First-principles data

Formula & Symmetry & Case & Functional & Remark & Result \\
\hline
ScAl7N8 & Cm & Ga on Sc's site, an ordered alloy & DFT (r2SCAN) & - & nearest-neighbour Ga–N distance, charge state 0 1.92 Å; magnitude of the Ga displacement from its lattice site for defect charge 0 0.05 Å \\
monoclinic Al$_7$BN$_8$ & #8 & substitutional Ga on the Al site (Ga$_{Al}$), ordered compound, not a random alloy, Wyckoff site 4b, 4 × N at d$_{avg}$ = 1.90 Å & DFT (r2SCAN) & this charge state isn't settled & nearest-neighbour Ga–N distance, charge state -2 1.89 Å; magnitude of the Ga displacement from its lattice site for defect charge -2 0.02 Å \\